First-principles data

* CaHgO2 (Cmcm): r²SCAN0 theoretical band-gap energy 4.8 eV
* HfTa3O6 (R-3): r²SCAN total magnetic moment per atom 0.0 μ_B/atom
* Ga3AlP4 (I-42m): HSE06 highest Γ-point phonon frequency without LO–TO splitting (HSE06) 447 cm^-1, HSE06 IIR of the most intense line 1012 km/mol per formula unit, HSE06 total integrated infrared absorption intensity per unit volume 18.44 km/mol per Å³, HSE06 intensity of the strongest IR band as a share of the total IR intensity 34 %
* LiBeP (Pnma): r²SCAN+rVV10 G 59 GPa, elastic modulus 141 GPa
* rhombohedral silver bismuth selenide: HSE06 with spin-orbit coupling where it matters, averaged at 300 K, over all directions direction-averaged hole mass from HSE06 0.24 m₀
* Na4Tl4Al6Si6O24BrF (P23), temperature: 300: HSE06 c-axis κl at T = 300 K obtained by solving the BTE at the HSE06 level 1.18 W m-1 K-1
* hexagonal La2O3 (P-3m1): an optimally tuned hybrid (PBE-based) tuned short-range Hartree–Fock exchange fraction 22.1 %, spread of the Wannier function used for tuning 1.50 Å²
* Sc8N7 (Fm-3m): r²SCAN ΔEf -2.0 eV atom⁻¹
* AgCu2PSe4 (Pmn21): r²SCAN total magnetic moment per atom 0.0 μ_B/atom
* Hf2OS3 (P2_1/m): r²SCAN+rVV10 volume 20 Å³ per atom
* CsAgCdTe2 (Pnma): HSE06+D3 total magnetic moment per atom 0.0 μ_B/atom
* ordered KTa0.25Nb0.75O2F2 (P2/c): r²SCANh volume 15 Å³ per atom
* Ta3N (0001) surface (R-3c): r²SCAN WF 4.8 eV
* Ba3PbTe4 (Pmmm), temperature: 600, bands: hse06, doping: 21: Boltzmann transport at a constant relaxation time (r²SCAN's bands fitted to HSE06's, with spin-orbit coupling) p-type Seebeck coefficient S (CRTA, p = 10²¹ cm⁻³, T = 600 K) 133 μV K⁻¹, hole conductivity effective mass at p = 10²¹ cm⁻³ and 600 K 1.14 m₀, Fermi surface complexity factor at a hole concentration of 10²¹ cm⁻³ and 600 K 3.4, peak thermoelectric power factor (PF) for holes at 600 K with a constant relaxation time of 10 fs 43.8 μW/(cm K²), maximum p-type power factor along the best axis at 600 K (τ = 10 fs) 96.2 μW/(cm K²), p-type power factor anisotropy at 600 K (best-axis peak over worst-axis value at the same doping) 7.0
* LiPdGa (P3m1), spin-orbit: if heavy: r²SCAN phonon-limited resistivity along the most conductive direction at 300 K 19.92 uOhm cm, ratio of the resistivity along the least conductive direction to that along the most conductive 1.39, r2SCAN Ziman electron-phonon resistivity at 77 K, SOC-corrected where applicable 4.27 uOhm cm, r2SCAN phonon-limited temperature coefficient of resistivity α at 300 K with any correction for spin-orbit coupling 0.355 % per K, Drude momentum relaxation time of electrons at 300 K in r2SCAN, with any spin-orbit coupling correction included 7.5 fs, unscreened free-carrier plasma energy (r2SCAN meta-GGA, any SOC correction included) 5.46 eV
* Na3CaFe2(PO4)3 (R-3c): r²SCAN+U G 29 GPa, elastic modulus 80 GPa
* NiPt2Sn4 (R-3m): r²SCAN volume 20 Å³ per atom
* Ga2Ge3O9 (Cm), compare: mixture: LDA V_LDA 10.33 Å³ per atom, energy of formation ΔEf (DFT-LDA) -2.042 eV atom⁻¹
* Ca9Pd (R-3): r²SCAN volume 40 Å³ per atom
* Zn3MnO4 (Pmn21), temperature: 300: r²SCAN+U four-phonon scattering fraction for heat-carrying modes at 300 K from the Boltzmann transport equation with r2SCAN+U 13.4 %, phonon mean free path at 50% cumulative lattice thermal conductivity at 300 K (BTE, r2SCAN+U) 76.8 nm, enhancement of lattice thermal conductivity by isotopic purification at 300 K (r2SCAN+U) 6.3 %
* TcRh (Pmma): r²SCAN volume 14 Å³ per atom
* NaC4 (Pmma): r²SCAN+rVV10 volumetric mass density 2.27 g/cm³, energy relative to the most stable decomposition products 73 meV atom⁻¹, cohesive energy of the solid 6.32 eV atom⁻¹, DOS at EF 0.25 per eV per atom
* Mg2RhAg (Fm-3m), wavelength: 633, thickness: 10: PBEsol spectrally averaged (400–700 nm) volume-normalised absorption of a small nanosphere in water 23.7 μm² per μm³, spectrally averaged (700–1350 nm) volume-normalised absorption of a small nanosphere in water 5.1 μm² per μm³, ⟨ε2^inter⟩ (λ = 800–2500 nm) 20.2
* ZnGa4N5 (I-4): r²SCAN root mean square Fermi velocity 3.21 10⁵ m/s, plasma frequency along the a axis 2.98 eV, b-axis plasma frequency 2.98 eV, plasma frequency ωp along c 3.04 eV
* RbTlSnTeS2 (100) surface (Pnma): r²SCAN+rVV10 (remark: perhaps lowered by a distortion) γ_surf 0.2 J m⁻²
* MnBeB3 (P2/m): r²SCAN K0 236 GPa
* CdZnSiSe4 (P222): r²SCANh theoretical minimum vertical gap between the valence and conduction bands 2.50 eV, volumetric mass density 4.87 g/cm³, energy relative to the most stable decomposition products 43 meV atom⁻¹
* NaAg2 (Fd-3m), spin-orbit: if heavy: r²SCAN ρph(300 K) along the best-conducting direction (r2SCAN, SOC-corrected where applicable) 6.07 uOhm cm, resistivity along the most resistive direction divided by that along the least resistive (r²SCAN, any spin-orbit correction included) 1.00, r2SCAN Ziman electron-phonon resistivity at 77 K, SOC-corrected where applicable 1.27 uOhm cm, r2SCAN phonon-limited temperature coefficient of resistivity α at 300 K with any correction for spin-orbit coupling 0.344 % per K, electron momentum relaxation time at 300 K (Drude model) 21.6 fs, unscreened plasma frequency ωp from the r²SCAN functional 6.11 eV
* Mg2AsH (I-42d): r²SCAN volumetric mass density 2.69 g/cm³, energy relative to the most stable decomposition products 321 meV atom⁻¹, cohesive energy of the solid 2.43 eV atom⁻¹
* Li2Ca3N6 (P6_3/mcm): r²SCAN ΔEf -0.6 eV atom⁻¹
* ScMg4Ag3In2 (P4/mmm): r²SCAN K0 65 GPa
* RhIrIn2 (Fm-3m): r²SCAN+rVV10 theoretical band-gap energy 0.0 eV